{"formula": "NbCu3SeS3", "sg": "No. 160", "xc": "DFT (PBE)", "volume [Å³ per atom]": 22}
{"formula": "AlCu2Ti3(010) surface", "sg": "No. 59", "case": "4.2 Å thin film", "xc": "PET-OMat-S (machine-learned potential)", "surface formation energy [J/m²]": 1.9}
{"formula": "ordered Cd0.2Zn0.8Se(11-20) surface", "sg": "No. 160", "case": "8.1 Å thin film", "xc": "DFT (PBEsol)", "electron affinity χ [eV]": 4.0}
{"formula": "Mo (molybdenum)", "sg": "No. 229", "case": "vanadium at a substitutional site, 1 out of 32", "xc": "PET-OMat-S (machine-learned potential)", "ΔE_sub [eV]": -0.5}
{"formula": "B2 cobalt aluminide", "case": "neutral vacancy on the cobalt sublattice, periodic cell with 32 atoms", "xc": "DFT (PBE)", "electronic density of states near the Fermi level (within about 0.4 eV) [states/eV per atom]": 0.463, "spin polarisation near the Fermi level [%]": 2.03, "maximum site-projected spin moment [μB]": 0.114}
{"formula": "HfMoO5", "sg": "Pmn21", "case": "(100) surface, 3.8 Å film", "xc": "DFT (PBEsol)", "IP [eV]": 6.8}
{"formula": "ordered Sn0.75Si0.25C", "sg": "No. 215", "xc": "PET-MAD-S 1.6 (machine-learned potential)", "longitudinal acoustic velocity (polycrystalline average) [km s⁻¹]": 6.930, "polycrystalline transverse sound velocity [km s⁻¹]": 4.089, "elastic Debye temperature θD [K]": 553.6}
{"formula": "Pd3RhCoFe5", "sg": "No. 99", "xc": "r²SCAN+rVV10", "remark": "doubtful: it includes the strain energy of another functional's geometry", "ΔE_mix vs. P4/mmm Fe5Co2Pd3 and P4/mmm Fe5Rh2Pd3 [meV per atom]": -1.907}
{"formula": "Si3C(11-20) surface", "sg": "No. 156", "case": "6.7 Å thin film", "xc": "r2SCAN meta-GGA", "surface formation energy [J/m²]": 0.8}
{"formula": "Sr5Sb2PO12", "sg": "No. 2", "xc": "DFT (PBE)", "remark": "doubtful: the cell and its end members may not have kept one structure", "ΔE_mix vs. P-1 Sr5Sb3O12 and P-1 Sr5P3O12 [meV per atom]": 84.35}
{"formula": "Au2Ti(001) surface", "sg": "No. 139", "case": "4.2 Å thin film", "xc": "PET-OMat-S (machine-learned potential)", "surface formation energy [J/m²]": 1.3}
{"formula": "MoAlSi", "sg": "P3212", "case": "(0001) surface, 4.4 Å film", "xc": "PET-MAD-S 1.6 (machine-learned potential)", "surface formation energy [J/m²]": 2.3}
{"formula": "orthorhombic platinum silicide", "sg": "No. 62", "case": "neutral antisite silicon on the platinum sublattice, platinum-rich, 32 atoms/cell", "xc": "DFT (PBEsol)", "ΔEf [eV]": 4.5}
{"formula": "TiAg2BaS4", "sg": "No. 23", "xc": "PET-OMat-S (machine-learned potential)", "remark": "without LO-TO splitting", "highest-frequency Γ mode without LO–TO splitting [cm^-1]": 399}
{"formula": "AlRu2Ta", "sg": "No. 123", "case": "substitutional iridium on the ruthenium site, 1 out of 16", "xc": "DFT (PBEsol)", "unit-cell edge length a [Å]": 3.083, "cell length c [Å]": 6.044, "mean dopant-site bond length (CN = 14) [Å]": 2.836, "ΔV/V (per-atom volumes) [%]": 0.058}
{"formula": "TaMn2Al", "sg": "Fm-3m", "case": "(110) surface, 6.3 Å film", "xc": "DFT (PBEsol)", "work function Φ [eV]": 4.8}
{"formula": "Ga2AlAs2Sb", "sg": "I-4m2", "case": "(100) surface, 8.4 Å film", "xc": "PET-OMAD-S (machine-learned potential)", "surface formation energy [J/m²]": 0.6}
{"formula": "ordered Mg0.75Zn0.25Te", "sg": "No. 215", "case": "substitutional silver on the magnesium site, 1 out of 12", "xc": "DFT (PBE)", "unit-cell edge length a [Å]": 6.420, "mean dopant-site bond length (CN = 4) [Å]": 2.796, "ΔV/V (per-atom volumes) [%]": -0.393}
{"formula": "TiSSe", "sg": "No. 186", "case": "two-dimensional structure, layer count 2", "xc": "DFT (PBEsol)", "remark": "doubtful", "IP [eV]": 6.0}
{"formula": "AlCrO2Cl2", "sg": "No. 25", "case": "two-dimensional structure, layer count 2", "xc": "rev-vdW-DF2", "mean NN distance [Å]": 2.063, "thickness d from the bottommost to the topmost atom [Å]": 12.85, "avg. interlayer spacing [Å]": 7.798}
{"formula": "Sn5SiGe6", "sg": "No. 156", "case": "neutral vacancy on the tin sublattice (site 1 of 5), 36-atom cell, chemical potentials of the pure elements", "xc": "SCAN", "remark": "doubtful: it includes the strain energy of another functional's geometry", "ΔEf [eV]": 2.4}
{"formula": "SnSb2Te4", "case": "substitutional gallium on the tin site in a sheet, 1 out of 4", "xc": "RPBE", "calculated largest energy gap near the Fermi level [eV]": 0.594, "calculated energy gap between occupied and unoccupied states [eV]": 0.000}
{"formula": "SnCdSeTe", "sg": "No. 160", "case": "neutral selenium self-interstitial, 28-atom cell, chemical potentials of the pure elements", "xc": "SCAN", "remark": "doubtful: it includes the strain energy of another functional's geometry", "ΔEf [eV]": 0.5}
{"formula": "Ru2WZr3Si3", "sg": "No. 38", "xc": "PET-OMAD-S (machine-learned potential)", "B0 [GPa]": 185}
{"formula": "InSc2N3(10-10) surface", "sg": "No. 164", "case": "8.4 Å thin film", "xc": "HSE06+D3(BJ)-ATM", "IP [eV]": 4.0}
{"formula": "In3PAsSb(010) surface", "sg": "No. 44", "case": "6.5 Å thin film", "xc": "r2SCAN meta-GGA", "remark": "doubtful: it includes the strain energy of another functional's geometry", "surface formation energy [J/m²]": 0.6}
{"formula": "hexagonal germanium dioxide", "measured": "band gap = 6.6 eV (hexagonal, quartz type)", "xc": "DFT (PBE)", "calculated largest energy gap near the Fermi level [eV]": 3.478, "calculated energy gap between occupied and unoccupied states [eV]": 3.478}
{"formula": "Hf2CN(10-10) surface", "sg": "No. 166", "case": "5.5 Å thin film", "xc": "DFT (PBEsol)", "work function Φ [eV]": 4.2}
{"formula": "InGaSe2", "sg": "P63mc", "xc": "PBE+D3(BJ)", "elastic modulus C13 [GPa]": 11.14, "elastic modulus C33 [GPa]": 38.26, "elastic modulus C44 [GPa]": 8.96}
{"formula": "Hf2ZrSnO8", "sg": "P1", "xc": "DFT (PBEsol)", "calculated band gap [eV]": 3.4}
{"formula": "RuNiCo6Si16", "sg": "No. 225", "xc": "DFT (PBE)", "calculated band gap [eV]": 0.0}
{"formula": "LaTeF(100) surface", "sg": "No. 129", "case": "4.3 Å thin film", "xc": "DFT (PBEsol)", "IP [eV]": 5.4}